Computed values

| compound | symmetry | functional | remark | formation energy from the elements [eV per atom] | observed |
|---|---|---|---|---|---|
| Li2NiAlO4 | C2/m | DFT-PBEsol | - | -2.10 | - |
| IrPdNi2Si4 | Pm | DFT-PBE | doubtful: it includes the strain energy of another functional's geometry | -0.53 | - |
| TaNb2WO8 (tantalum niobium tungsten oxide) | Cmm2 | DFT-r2SCAN | - | -2.58 | - |
| NbRuO4 (niobium ruthenium oxide) | Cmmm | DFT-PBE | - | -1.84 | - |
| intermetallic ErNiPb | Pnma | DFT-PBE | - | -0.40 | - |
| hexagonal GST-147 | - | DFT-PBE | doubtful: it includes the strain energy of another functional's geometry | -0.12 | formation enthalpy -135.32 kJ/mol (layered tetradymite-like, 298 K, silver-saturated, extrapolated from 455-505 K, EMF of galvanic cells) |
| WGeSi | I4mm | DFT-r2SCAN | - | -0.06 | - |
| CdZnS2 (cadmium zinc sulfide) | P-4m2 | MACE-MPA-0 (machine-learned potential) | - | -0.72 | - |
| CsTlBr3 (cesium thallium bromide) | Fm-3m | SevenNet-l3i5 (machine-learned potential) | - | -1.22 | - |
| MgCuSn2H6 | Amm2 | SCAN | doubtful: it includes the strain energy of another functional's geometry | 0.27 | - |
| Ni4GePt | P-6m2 | SevenNet-l3i5 (machine-learned potential) | - | -0.08 | - |
| Ba2RuPbO6 | P4/mmm | DFT-PBE | - | -1.69 | - |
| chromium monosilicide (CrSi) | P213 | MACE-MPA-0 (machine-learned potential) | - | -0.31 | formation enthalpy -53.3 kJ/mol, or -0.276 eV/atom (298 K, Knudsen effusion mass spectrometry) |
| HfSn3S8 (hafnium tin sulfide) | P2/m | PBE+D3(BJ) | - | -0.79 | - |
| SrPbSn2O6 (strontium lead tin oxide) | P4/mmm | SevenNet-l3i5 (machine-learned potential) | - | -1.76 | - |
| In3PSb2 | P3m1 | PBEsol+D3(BJ) | doubtful: it includes the strain energy of another functional's geometry | 0.00 | - |